{"compound": "GaS/SnSe van der Waals heterostructure", "method": "HSE06 with r²SCAN's spin-orbit shift", "calculated band gap E_g of the bottom layer [eV]": 1.51, "calculated band gap E_g of the top layer [eV]": 3.30}
{"compound": "GaSe/Mo0.75W0.25Se2 van der Waals heterostructure", "method": "HSE06 with r²SCAN's spin-orbit shift", "calculated band gap E_g of the bottom layer [eV]": 1.78, "calculated band gap E_g of the top layer [eV]": 2.98}
{"compound": "CH/GaS van der Waals heterostructure", "method": "HSE06 with r²SCAN's spin-orbit shift", "calculated band gap E_g of the bottom layer [eV]": 3.30, "calculated band gap E_g of the top layer [eV]": 4.32}
{"compound": "ScOBr/SnS van der Waals heterostructure", "method": "HSE06 with r²SCAN's spin-orbit shift", "calculated band gap E_g of the bottom layer [eV]": 2.13, "calculated band gap E_g of the top layer [eV]": 4.83}
{"compound": "MoTeSe/PtTe2 van der Waals heterostructure", "method": "HSE06 with r²SCAN's spin-orbit shift", "calculated band gap E_g of the bottom layer [eV]": 0.646, "calculated band gap E_g of the top layer [eV]": 1.59}
{"compound": "PdSe2/WSSe van der Waals heterostructure", "method": "HSE06 with r²SCAN's spin-orbit shift", "calculated band gap E_g of the bottom layer [eV]": 1.90, "calculated band gap E_g of the top layer [eV]": 2.25}
{"compound": "MoS2/Mo0.25W0.75Se2 van der Waals heterostructure", "method": "HSE06 with r²SCAN's spin-orbit shift", "calculated band gap E_g of the bottom layer [eV]": 1.74, "calculated band gap E_g of the top layer [eV]": 2.07}
{"compound": "CaFI on MoO3", "method": "HSE06 with r²SCAN's spin-orbit shift", "remark": "unreliable, as it has next to no gap", "calculated band gap E_g of the bottom layer [eV]": 3.04, "calculated band gap E_g of the top layer [eV]": 5.25}